DFT results

We ran rigid-ion Morse (force field) on NiAs-type BaO (P63/mmc) (-1.2% uniaxial strain along [1-100]) and found that its strain energy is 0.453 meV per atom and its σ (uniaxial, tension positive) is -0.573 GPa.
We ran MACE-MPA-0+D3(BJ) (machine-learned potential) on InAlGa2O6 (#8) (remark: without LO-TO splitting) and found that its highest Γ-point phonon frequency is 710 cm^-1.
We ran mBEEF on Ti4Pt4SiGe3 (#215) and found that its theoretical band gap is 1.1 eV.
We ran PET-MAD-S 1.6 (machine-learned potential) on LiMoOsAl (F-43m) (remark: without LO-TO splitting) and found that its highest Γ-point phonon frequency is 441 cm^-1.
When CSi9 (#44) is calculated with PET-OMAD-S (machine-learned potential), the isotropic shear modulus μ (Hill approximation) is 59.70 GPa, the aggregate Young's modulus Y (VRH) is 149.2 GPa, the Poisson's ratio (Voigt–Reuss–Hill average) is 0.250, the Vickers hardness (empirical model) is 9.015 GPa, the longitudinal acoustic velocity (polycrystalline average) is 8.473 km s⁻¹ and the v_t (polycrystal) is 4.895 km s⁻¹.
We ran HSE12s on Sn7Ge4Si (P3m1) and found that its theoretical band gap is 0.0 eV.
We ran r2SCAN meta-GGA on pyrochlore lutetium dititanate (#227) (at 4.5 GPa) (remark: without LO-TO splitting) and found that its highest Γ-point phonon frequency is 822 cm^-1.
When ZrVI6 (#162) (at 8 GPa) is calculated with r2SCAN+D3(BJ) (remark: not the ground state), the lowest zone-center optical phonon frequency (negative if imaginary) is 65.54 cm^-1.
When NbCr7 (#139) is calculated with PET-OMat-S (machine-learned potential), the bulk modulus B_0 is 207 GPa.
When IrSn2 (#225) is calculated with DFT (PBEsol), the lowest zone-center optical phonon frequency (negative if imaginary) is 145.9 cm^-1.
We ran DFT-LDA on RbAuS (P-6m2) and found that its average DOS within approximately ±0.2 eV of the Fermi level is 0.061 states/eV per atom.
When InRh2Si (#123) is calculated with r2SCAN meta-GGA, the ab-plane electron-phonon resistivity at room temperature is 14.67 μΩ-cm, the ρ_c (phonon-limited, 300 K) is 9.454 μΩ-cm, the electron-phonon interaction constant lambda is 0.300 and the electron mean free path at room temperature is 14.39 nm.
We ran PET-OMAD-S (machine-learned potential) on BaPt2Zn2 (I4/mmm) (+1.12% shear strain between [100] and [001]) and found that its strain energy is 0.300 meV per atom and its shearing stress (τ) is 0.413 GPa.
We ran HSE06 hybrid DFT on CrB-type strontium monosilicide (#63) (remark: doubtful) and found that its average v_F is 4.211 10⁵ m/s.
We ran DFT (PBEsol) on yttrium oxide sulfide (Y2O2S) (#164) (lattice fixed to that of Bi2O2S) (remark: without LO-TO splitting) and found that its highest Γ-point phonon frequency is 423 cm^-1.
We ran DFT (PBEsol) on Ca2RhNiZn (#44) (at 6 GPa) and found that its theoretical band gap is 0.0 eV.